We ran r²SCAN on Gd2GeO5 (C2/c) and found that its rms displacement at 298 K (O, a) is 0.099 Å, its rms displacement at 298 K (O, b) is 0.100 Å and its rms displacement at 298 K (O, c) is 0.103 Å.

We ran r2SCAN+rVV10 on HgCd3Te4 (P-4m2) and found that its rms displacement at 298 K (Hg, c) is 0.215 Å, its rms displacement at 298 K (Hg, perpendicular to c) is 0.193 Å, its rms displacement at 298 K (Cd, c) is 0.160 Å, its rms displacement at 298 K (Cd, perpendicular to c) is 0.160 Å, its rms displacement at 298 K (Te, c) is 0.141 Å and its rms displacement at 298 K (Te, perpendicular to c) is 0.140 Å.

We ran r2SCAN+U on CrLi2F6 (P21/c, No. 14) and found that its rms displacement at 298 K (Li, a) is 0.134 Å, its rms displacement at 298 K (Li, b) is 0.133 Å, its rms displacement at 298 K (Li, c) is 0.116 Å, its rms displacement at 298 K (Cr, a) is 0.080 Å, its rms displacement at 298 K (Cr, b) is 0.080 Å and its rms displacement at 298 K (Cr, c) is 0.077 Å.

We ran r2SCAN+rVV10 on Sr3Si2As4 (C2/c, No. 15) and found that its rms displacement at 298 K (As, a) is 0.096 Å, its rms displacement at 298 K (As, b) is 0.088 Å and its rms displacement at 298 K (As, c) is 0.091 Å.

When ordered Sr2CuW0.5Mo0.5O6 (P4/m, No. 83) is calculated with r²SCAN, the rms displacement at 298 K (Sr, c) is 0.097 Å, the rms displacement at 298 K (Sr, perpendicular to c) is 0.086 Å, the rms displacement at 298 K (Cu, c) is 0.091 Å, the rms displacement at 298 K (Cu, perpendicular to c) is 0.061 Å, the rms displacement at 298 K (W, c) is 0.063 Å and the rms displacement at 298 K (W, perpendicular to c) is 0.058 Å.

When ordered Sn0.875Ge0.125O2 (Immm, No. 71) is calculated with r²SCAN, the rms displacement at 298 K (Sn, a) is 0.056 Å, the rms displacement at 298 K (Sn, b) is 0.057 Å, the rms displacement at 298 K (Sn, c) is 0.047 Å, the rms displacement at 298 K (Ge, a) is 0.062 Å, the rms displacement at 298 K (Ge, b) is 0.057 Å and the rms displacement at 298 K (Ge, c) is 0.049 Å.

When CrPSeS3 (C2/m, No. 12) is calculated with r2SCAN+rVV10, the rms displacement at 298 K (Se, a) is 0.081 Å, the rms displacement at 298 K (Se, b) is 0.093 Å, the rms displacement at 298 K (Se, c) is 0.114 Å, the rms displacement at 298 K (S, a) is 0.106 Å, the rms displacement at 298 K (S, b) is 0.110 Å and the rms displacement at 298 K (S, c) is 0.120 Å.

When Mn2NiO6 (P-31m, No. 162) is calculated with r2SCAN+U, the rms displacement at 298 K (Ni, c) is 0.067 Å, the rms displacement at 298 K (Ni, perpendicular to c) is 0.061 Å, the rms displacement at 298 K (Mn, c) is 0.064 Å, the rms displacement at 298 K (Mn, perpendicular to c) is 0.060 Å, the rms displacement at 298 K (O, c) is 0.082 Å and the rms displacement at 298 K (O, perpendicular to c) is 0.071 Å.